compound & space group & system & theory & typical W–W nearest-neighbor distance [angstrom] & typical shortest W–Mo distance for each W atom [angstrom] & typical Mo–Mo nearest-neighbor distance [angstrom] \\
\hline
cubic molybdenum (Mo) & #229 & W randomly substituted for Mo, 25.0 per 100 lattice sites & GGA-PBEsol & 2.71 & 2.71 & 2.70 \\